r²SCAN run on Sc₂Ru₅AlSi₂ (space group No. 127) finished: bulk modulus = 197 GPa
r²SCAN+rVV10 run on Nb₅V₃S₂₀ (space group No. 8) finished: density = 3.89 g/cm³, energy above competing phases = -1 meV/atom, cohesive energy = 4.98 eV/atom, states at Fermi level = 0.08 per eV per atom
r²SCAN+rVV10 run on La₂Mg₅Ag₃ (space group No. 36) finished: calculated band gap = 0.0 eV
r²SCAN run on SmRh₃C (space group No. 221), (111) facet finished: surface energy = 1.7 J/m2
r²SCAN run on Ta₂Ga (space group No. 136) finished: shear modulus = 106 GPa, Young's modulus = 268 GPa
NEVPT2 run on Mg₄ZnO₅ (space group No. 12) finished: energy of Ni²⁺'s ³T2 band = 1.144 eV, energy of Ni²⁺'s ³T1(F) band = 1.92 eV, energy of Ni²⁺'s ³T1(P) band = 3.47 eV
r²SCAN run on Mg15TaSi16O48 (space group Cm), (110) surface finished: surface energy = 0.8 J/m2
r²SCAN+rVV10 run on LiBiBr₄ (space group No. 13) finished: net magnetic moment = 0.0 μB/atom